Within rev-vdW-DF2, the band of the Si-O stretch of O bonded to Hf and Si (one mode per cell) at the reacting site after the step O-H* + Hf(OMe)4 → O-Hf(OMe)3* + MeOH on α-cristobalite SiO2(101) with 4.9 single silanols per nm² (1.6 nm² cell) (remark: not checked against measurements; the product may have lower forms) is found to have an infrared band strength per cell for out-of-plane polarisation of 500 km/mol. AlCpI adsorbed on Al/Ni-terminated NiAl(110) was studied in rev-vdW-DF2 (remark: this method missed its lab check; some starts fell apart, so it may be short-lived), where its ΔEf [Al(s), CH4(g), HI(g), H2(g) reference] equals 3.27 eV.